Calculated properties

a free-standing (001) film of 6 cation layers cut from polar orthorhombic (Pca21) HfO2, polar axis c, with 2 × (OH⁻ added on the positive face and H⁺ added on the negative face) per 26 Å² cell, faces named by its polarization as cut
functional: r2SCAN+rVV10
remark: not checked against measurements; the film left that phase as it relaxed, and what it became depends on the search
⟨d_bond⟩ in cation layer 1 from the P+ face: 2.105 Å
⟨d_bond⟩ in cation layer 2 from the P+ face: 2.124 Å
⟨d_bond⟩ in cation layer 3 from the P+ face: 2.124 Å
⟨d_bond⟩ in cation layer 4 from the P+ face: 2.124 Å
⟨d_bond⟩ in cation layer 5 from the P+ face: 2.124 Å
⟨d_bond⟩ in cation layer 6 from the P+ face: 2.105 Å

bare Ru(0001), dicarbonyl(cyclopentadienyl)cobalt adsorbed on a full inhibitor layer of butanethiol (bound by BuSH → C4H9S* + ½ H2; 5.7 per nm²), less one molecule per cell,, 1.57 nm² cell, gas at 10 Pa
functional: transition-state theory on rev-vdW-DF2//r2SCAN+rVV10
remark: not checked against measurements; it binds more strongly between the inhibitors; rates may be too high at low temperature; with estimated vibrations
log10 of the equilibrium fractional coverage by the intact molecule at 250 °C, ignoring reactions: -10.0

gas-phase reaction RuCl3 → RuCl2 + Cl
functional: CCSD(T)//PBE0-D3(BJ)
remark: not checked against measurements; spin-orbit coupling is treated only roughly; the program warned about an electronic state
bond dissociation enthalpy, ΔH_298: 209.8 kJ/mol

hydroxylated α-Al2O3(0001), with 15.3 bridging OH per nm², band of the O-H stretch of hydrogen-bonded OH bonded to two Al (the higher in wavenumber of 2 such; one mode per cell) at the reacting site after the step O-H* + MoCl5 → O-MoCl4* + HCl, 1.4 nm² cell
functional: rev-vdW-DF2
remark: not checked against measurements; the product may have lower forms
infrared intensity I_⊥ (per cell, field perpendicular to the surface plane): 11 km/mol